r2SCAN+rVV10 run on SrAs (space group P-62m, hexagonal) (remark: without LO-TO splitting) finished: highest optical phonon frequency at Γ = 240 1/cm
DFT (r2SCAN) run on KNb(PO4)2 (space group C2/c, monoclinic) (remark: without LO-TO splitting) finished: highest optical phonon frequency at Γ = 1283 1/cm
DFT (r2SCAN) run on LuBi2O4Cl (space group P4/mmm, tetragonal) (remark: without LO-TO splitting) finished: highest optical phonon frequency at Γ = 559 1/cm
DFT (r2SCAN) run on BaMnH9 (space group P6_3/mmc, hexagonal) (remark: without LO-TO splitting) finished: highest optical phonon frequency at Γ = 2080 1/cm
DFT (r2SCAN) run on NaGaCr2O8 (space group C2/m, monoclinic) (remark: without LO-TO splitting) finished: highest optical phonon frequency at Γ = 1048 1/cm
DFT (r2SCAN) run on Y2Zr2O5S2 (space group I4/mmm, tetragonal) (remark: has imaginary modes; without LO-TO splitting) finished: highest optical phonon frequency at Γ = 834 1/cm
r2SCAN+U run on SrFe2(SO3)4 (space group P2/m) (remark: without LO-TO splitting) finished: highest optical phonon frequency at Γ = 1072 1/cm
DFT (r2SCAN) run on CuGa5S8 (space group C2) (remark: without LO-TO splitting) finished: highest optical phonon frequency at Γ = 387 1/cm
DFT (r2SCAN) run on Cu4HfSe4 (space group I-42m, tetragonal) (remark: without LO-TO splitting) finished: highest optical phonon frequency at Γ = 265 1/cm
r2SCAN+rVV10 run on ordered Mg0.25Hg0.75Se (space group P-43m, cubic) (remark: without LO-TO splitting) finished: highest optical phonon frequency at Γ = 279 1/cm
PBEsol+U run on PtCrTaO6 (space group P4_2nm, tetragonal) (remark: without LO-TO splitting) finished: highest optical phonon frequency at Γ = 819 1/cm
DFT (r2SCAN) run on PrNiSb2 (space group P4/nmm, tetragonal) (remark: has imaginary modes; without LO-TO splitting) finished: highest optical phonon frequency at Γ = 207 1/cm
r2SCAN+rVV10 run on HgC4N2H4Cl2 (space group C2/m, monoclinic) (remark: without LO-TO splitting) finished: highest optical phonon frequency at Γ = 3189 1/cm
r2SCAN+rVV10 run on ZnIn2Te2Se2 (space group P1, triclinic) (remark: without LO-TO splitting) finished: highest optical phonon frequency at Γ = 207 1/cm
DFT (r2SCAN) run on Sr2CaPN (space group P4/mmm, tetragonal) (remark: has imaginary modes; without LO-TO splitting) finished: highest optical phonon frequency at Γ = 323 1/cm
DFT (r2SCAN) run on AgCrSnSe2S2 (space group Imm2, orthorhombic) (remark: without LO-TO splitting) finished: highest optical phonon frequency at Γ = 337 1/cm
DFT (r2SCAN) run on dicalcium ruthenate (Ca2RuO4) (space group P2_1/c, monoclinic) (remark: without LO-TO splitting) finished: highest optical phonon frequency at Γ = 681 1/cm
r2SCAN+rVV10 run on Cu2CdGeTe3S (space group Cm, monoclinic) (remark: without LO-TO splitting) finished: highest optical phonon frequency at Γ = 318 1/cm
r2SCAN+rVV10 run on Na2Ir(OH)6 (space group P-1) (remark: has imaginary modes; without LO-TO splitting) finished: highest optical phonon frequency at Γ = 3730 1/cm
DFT (r2SCAN) run on MnIn2Zr2S6 (space group C2/m, monoclinic) (remark: has imaginary modes; without LO-TO splitting) finished: highest optical phonon frequency at Γ = 320 1/cm
DFT (r2SCAN) run on GaV3O9 (space group C2/c, monoclinic) (remark: without LO-TO splitting) finished: highest optical phonon frequency at Γ = 1043 1/cm
DFT (r2SCAN) run on NaErS2 (space group R-3m, rhombohedral) (remark: without LO-TO splitting) finished: highest optical phonon frequency at Γ = 285 1/cm
DFT (r2SCAN) run on LuAgSe2 (space group P2_12_12_1, orthorhombic) (remark: without LO-TO splitting) finished: highest optical phonon frequency at Γ = 205 1/cm
DFT (r2SCAN) run on ZnSc2F8 (space group C2/m) (remark: without LO-TO splitting) finished: highest optical phonon frequency at Γ = 606 1/cm
DFT (r2SCAN) run on K3YSi2O7 (space group P6_3/mmc, hexagonal) (remark: has imaginary modes; without LO-TO splitting) finished: highest optical phonon frequency at Γ = 1107 1/cm
DFT (r2SCAN) run on ZrSnO4 (space group C2/c, monoclinic) (remark: without LO-TO splitting) finished: highest optical phonon frequency at Γ = 728 1/cm
DFT (r2SCAN) run on Ag2MgGaF7 weberite (remark: has imaginary modes; without LO-TO splitting) finished: highest optical phonon frequency at Γ = 583 1/cm
r2SCAN+U run on CrTa3(PO4)6 (space group R3, rhombohedral) (remark: without LO-TO splitting) finished: highest optical phonon frequency at Γ = 1302 1/cm
DFT (r2SCAN) run on RhNbO4 (space group P2/c) (remark: without LO-TO splitting) finished: highest optical phonon frequency at Γ = 769 1/cm
r2SCAN+rVV10 run on thorium nitride bromide (ThNBr) (space group P4/nmm, tetragonal) (remark: without LO-TO splitting) finished: highest optical phonon frequency at Γ = 566 1/cm
DFT (r2SCAN) run on Gd2B4O9 (space group P-1, triclinic) (remark: without LO-TO splitting) finished: highest optical phonon frequency at Γ = 1372 1/cm
r2SCAN+U run on FrNbV2O8 (space group P-3m1, trigonal) (remark: without LO-TO splitting) finished: highest optical phonon frequency at Γ = 1027 1/cm